{"compound": "Ru interstitial in a-GeSe2", "system": "charge +1, Fermi level at mid-gap, mean over cells' lowest sites", "method": "DFT-r2SCAN", "remark": "not checked against measurements; a learned potential made the glass; the guest binds to a flaw of the glass in some cells; an electronic state is unsure", "heat of solution relative to bulk Ru [eV]": 0.03, "solution energy (atomic Ru reference) [eV]": -6.24}
{"compound": "interstitial Cu in low-density vitreous SiO2", "system": "charge -1, Fermi level at mid-gap, mean over cells' lowest sites", "method": "DFT-r2SCAN", "remark": "not checked against measurements; the glass is a bond-switching model", "heat of solution relative to bulk Cu [eV]": 4.46, "solution energy (atomic Cu reference) [eV]": 0.56}
{"compound": "Al interstitial in a-AlN", "system": "charge +1, Fermi level at mid-gap, mean over cells' lowest sites", "method": "r2SCAN+rVV10 on r2SCAN geometries", "remark": "not checked against measurements; a learned potential made the glass; an electronic state is unsure", "heat of solution relative to bulk Al [eV]": -0.01, "solution energy (atomic Al reference) [eV]": -3.74}
{"compound": "Au interstitial in a-As2Se3", "system": "charge +1, Fermi level at mid-gap, mean over cells' lowest sites", "method": "PBEsol on r2SCAN geometries", "remark": "not checked against measurements; a learned potential made the glass; the guest binds to a flaw of the glass in some cells", "heat of solution relative to bulk Au [eV]": 0.15, "solution energy (atomic Au reference) [eV]": -3.59}
{"compound": "tetragonal WSi2 (tungsten disilicide)", "space_group": "I4/mmm", "system": "point defect Ta_W, rich limits set by the pure elements or spontaneous vacancies, ignoring other compounds", "method": "PBEsol on r2SCAN geometries", "remark": "not checked against measurements; may not be converged with the cell's size", "Ta impurity formation energy in the W-rich limit, referenced to bulk Ta [eV]": -0.24, "Ta impurity formation energy in the Si-rich limit, referenced to bulk Ta [eV]": -1.57}
{"compound": "cubic Cu (copper)", "space_group": "Fm-3m", "system": "N at a vacancy trap site, N next to 5 Cu, including the vacancy's formation, N taken from NH3 with release of H2", "method": "DFT-r2SCAN", "remark": "not checked against measurements", "solution energy without ZPE correction [eV]": 3.75, "zero-point-corrected energy of solution ΔE_sol [eV]": 3.32}
{"compound": "W2N", "space_group": "I41/amd", "system": "Al on W's site", "method": "PBEsol on r2SCAN geometries", "remark": "not checked against measurements; the host's order may not be its lowest", "dissolution energy of Al with elemental bulk Al and W as reference states [eV]": -0.55}
{"compound": "cubic RuAl (ruthenium aluminide)", "space_group": "Pm-3m", "system": "point defect Ta_Al", "method": "DFT-r2SCAN", "remark": "not checked against measurements", "dissolution energy of Ta with elemental bulk Ta and Al as reference states [eV]": -0.56}
{"compound": "hydrogenated amorphous silicon carbonitride (a-SiCN:H, 21 at.% H, Si46N32C26H28 cell)", "system": "one CO2 molecule, at one cell's lowest site, centred 2.24 Å from the nearest atom of the undisturbed glass, closest contact O to H 2.27 Å", "method": "rev-vdW-DF2 on r2SCAN+rVV10 geometries", "remark": "not checked against measurements; the glass is a bond-switching model; bonds of the glass change; for the intact gas, which may also react with the glass; counted from a lower form of the glass", "insertion energy (from the gas phase, negative when bound) [eV]": -0.37}
{"compound": "amorphous Si:H at 10 at.% H concentration (cell composition H12Si108)", "system": "one CH4 molecule, at one cell's lowest site, centred 2.25 Å from the nearest atom of the undisturbed glass, closest contact H to H 2.07 Å", "method": "r2SCAN on r2SCAN+rVV10 geometries", "remark": "not checked against measurements; a learned potential made the glass", "insertion energy (from the gas phase, negative when bound) [eV]": 0.33}
{"compound": "an extra Ni atom in organosilicate glass (SiCOH) with two methyl groups to three Si", "system": "charge +1, Fermi level at mid-gap, mean over cells' lowest sites", "method": "r2SCAN+rVV10 on r2SCAN geometries", "remark": "not checked against measurements; the glass is a bond-switching model", "heat of solution relative to bulk Ni [eV]": 2.54, "solution energy (atomic Ni reference) [eV]": -2.31}
{"compound": "a-Ta2O5", "system": "one N2 molecule, at one cell's lowest site, centred 2.61 Å from the nearest atom of the undisturbed glass, closest contact N to O 2.59 Å", "method": "r2SCAN on r2SCAN+rVV10 geometries", "remark": "not checked against measurements; a learned potential made the glass", "insertion energy (from the gas phase, negative when bound) [eV]": 0.23}
{"compound": "low-density amorphous SiO2", "system": "one Kr atom, at one cell's lowest site, centred 3.5 Å from the nearest atom of the undisturbed glass, closest contact Kr to O 3.50 Å", "method": "r2SCAN on r2SCAN+rVV10 geometries", "remark": "not checked against measurements; the glass is a bond-switching model", "insertion energy (from the gas phase, negative when bound) [eV]": -0.12}
{"compound": "orthorhombic Mo2C (dimolybdenum carbide)", "space_group": "Pbcn", "system": "point defect H_i, most stable site, H next to 6 Mo and 2 C, H taken from H2 gas", "method": "RPBE on rescaled r2SCAN geometries", "remark": "not checked against measurements", "solution energy without ZPE correction [eV]": 0.32, "solution energy including r2SCAN zero-point energy [eV]": 0.32}
{"compound": "Si27C18O45H54 supercell representing low-k OSG (SiCOH) with 2 terminal methyls per 3 Si", "system": "one N2 molecule, at one cell's lowest site, centred 3.1 Å from the nearest atom of the undisturbed glass, closest contact N to H 2.91 Å", "method": "r2SCAN on r2SCAN+rVV10 geometries", "remark": "not checked against measurements; the glass is a bond-switching model", "insertion energy (from the gas phase, negative when bound) [eV]": -0.05}
{"compound": "hexagonal WC (tungsten carbide)", "space_group": "P-6m2", "system": "point defect Cu_C", "method": "PBEsol on r2SCAN geometries", "remark": "not checked against measurements", "solution energy of Cu relative to bulk Cu and diamond [eV]": 6.39}
{"compound": "a-Nb2O5", "system": "one Ne atom, at one cell's lowest site, centred 2.89 Å from the nearest atom of the undisturbed glass, closest contact Ne to O 2.91 Å", "method": "r2SCAN on r2SCAN+rVV10 geometries", "remark": "not checked against measurements; a learned potential made the glass", "insertion energy (from the gas phase, negative when bound) [eV]": -0.06}
{"compound": "a-SiN:H with 20 at.% H (Si44N62H26 model)", "system": "one CO molecule, at one cell's lowest site, centred 2.07 Å from the nearest atom of the undisturbed glass, closest contact C to H 2.00 Å", "method": "PBE0-D3(BJ) on r2SCAN+rVV10 geometries", "remark": "not checked against measurements; the glass is a bond-switching model; for the intact gas, which may also react with the glass", "insertion energy (from the gas phase, negative when bound) [eV]": 0.16}
{"compound": "a-Si2N2O", "system": "one Ne atom, at one cell's lowest site, centred 2.45 Å from the nearest atom of the undisturbed glass, closest contact Ne to O 2.51 Å", "method": "r2SCAN+rVV10", "remark": "not checked against measurements; a learned potential made the glass", "insertion energy (from the gas phase, negative when bound) [eV]": 0.06, "solution-energy zero-point correction ΔE_ZPE [eV]": 0.03}
{"compound": "a-HfO2", "system": "one N2 molecule, at one cell's lowest site, centred 1.79 Å from the nearest atom of the undisturbed glass, closest contact N to O 2.26 Å", "method": "PBE0-D3(BJ) on r2SCAN+rVV10 geometries", "remark": "not checked against measurements; a learned potential made the glass; bonds of the glass change; for the intact gas, which may also react with the glass", "insertion energy (from the gas phase, negative when bound) [eV]": 1.81}
{"compound": "CH2-bridged OSG (SiCOH) with CH2 at 25% of the bridging sites (modeled as Si32C16O48H32)", "system": "one Kr atom, at one cell's lowest site, centred 3.37 Å from the nearest atom of the undisturbed glass, closest contact Kr to H 3.39 Å", "method": "rev-vdW-DF2 on r2SCAN+rVV10 geometries", "remark": "not checked against measurements; the glass is a bond-switching model", "insertion energy (from the gas phase, negative when bound) [eV]": -0.31}
{"compound": "cubic NiAl (nickel monoaluminide)", "space_group": "Pm-3m", "system": "point defect Co_Ni, rich limits set by the pure elements or spontaneous vacancies, ignoring other compounds", "method": "DFT-r2SCAN", "remark": "not checked against measurements", "Co impurity formation energy in the Ni-rich limit, referenced to bulk Co [eV]": 0.29, "Co impurity formation energy in the Al-rich limit, referenced to bulk Co [eV]": -0.77}
{"compound": "cubic TiC (titanium carbide)", "space_group": "Fm-3m", "system": "point defect Co_i", "method": "optB86b-vdW on r2SCAN geometries", "remark": "not checked against measurements", "heat of solution of Co from bulk cobalt [eV]": 5.58}
{"compound": "Rh interstitial in a-Ti42Si8N50", "system": "relaxed from the largest voids, mean over sites", "method": "DFT-r2SCAN", "remark": "not checked against measurements; a learned potential made the glass", "heat of solution relative to bulk Rh [eV]": 0.21}
{"compound": "cubic Al3Sc (scandium trialuminide)", "space_group": "Pm-3m", "system": "point defect Hf_Al", "method": "RPBE on r2SCAN geometries", "remark": "not checked against measurements", "dissolution energy of Hf with elemental bulk Hf and Al as reference states [eV]": 1.09}
{"compound": "orthorhombic NiSi (nickel monosilicide)", "space_group": "Pnma", "system": "V_Si–He complex, He next to 6 Ni and 4 Si, including the vacancy's formation, He taken from He gas, removed Si referred to the pure element", "method": "DFT-r2SCAN", "remark": "not checked against measurements", "solution energy without ZPE correction [eV]": 3.15, "zero-point-corrected energy of solution ΔE_sol [eV]": 3.22}
{"compound": "cubic TiN (titanium nitride)", "space_group": "Fm-3m", "system": "point defect Co_N", "method": "PBEsol on r2SCAN geometries", "remark": "not checked against measurements", "dissolution energy of Co with bulk Co and N2 as reference states [eV]": 5.78}
{"compound": "TaC", "space_group": "Fm-3m", "system": "interstitial Ge", "method": "RPBE on r2SCAN geometries", "remark": "not checked against measurements; it pushes an atom of C off its site", "heat of solution of Ge from bulk germanium [eV]": 8.91}
{"compound": "PtAl2", "space_group": "Fm-3m", "system": "interstitial O, most stable site, O next to 2 Al and 1 Pt, O taken from O2 gas", "method": "RPBE on rescaled r2SCAN geometries", "remark": "not checked against measurements; a lower, broken-up form of the interstitial isn't counted", "solution energy without ZPE correction [eV]": -1.26, "solution energy including r2SCAN zero-point energy [eV]": -1.23}
{"compound": "an extra Al atom in hydrogenated amorphous silicon nitride (SiN:H) with 20% H", "system": "charge +3, Fermi level at mid-gap, mean over cells' lowest sites", "method": "DFT-r2SCAN", "remark": "not checked against measurements; the glass is a bond-switching model; the guest binds to a flaw of the glass in some cells", "heat of solution relative to bulk Al [eV]": 2.70, "solution energy (atomic Al reference) [eV]": -0.89}
{"compound": "extra Mo atom in amorphous SiO2 with one OH group per six Si", "system": "charge +3, Fermi level at mid-gap, mean over cells' lowest sites", "method": "DFT-r2SCAN", "remark": "not checked against measurements; the glass is a bond-switching model; the glass settled further in some cells", "heat of solution relative to bulk Mo [eV]": 6.93, "solution energy (atomic Mo reference) [eV]": 1.32}
{"compound": "Y interstitial in a-Ru50Ta50", "system": "relaxed from the largest voids, mean over sites", "method": "RPBE on r2SCAN geometries", "remark": "not checked against measurements; a learned potential made the glass", "heat of solution relative to bulk Y [eV]": 0.92, "E_sol(TS) of the lowest-barrier hop, ref. bulk Y [eV]": 2.73}